DFT results

Q: What does GGA-PBEsol give for spinel CdAl2S4?
A: The E_form is -1.0 eV per atom.

Q: What does GGA-PBE give for Cu2HfWO6 in R-3 (remark: doubtful: it includes the strain energy of another functional's geometry)?
A: The E_form is -2.0 eV per atom.

Task: estimate the DFT-LDA result for monoclinic Mo3 O12 W1 in #6 (remark: doubtful: it includes the strain energy of another functional's geometry).
Answer: E_form -2.2 eV per atom

Task: estimate the PET-OMat-S (machine-learned potential) result for monoclinic Al2 In1 N3 in #8.
Answer: E_form -0.9 eV per atom